Calculated properties

Mo(110), with half a layer of O in threefold hollows (2×1), surface Mo atom (bonded to O and 10 Mo, and to 2 C of the adsorbate; 0.9 Å below the adsorbate-free surface's top heavy atom) beside intact adsorbed tricarbonyl(1,3-cyclohexadiene)ruthenium, coverage 0.89 per nm² by PBEsol ΔSCF on r²SCAN+rVV10 geometries (remark: its lab check passed, but had no case like this; at best metastable, as a reacted form is lower) => Mo 3d5/2 binding energy (referenced to the Fermi level, calibrated to one measured line) 228.35 eV, ΔE_B(Mo 3d5/2) relative to the substrate line 0.45 eV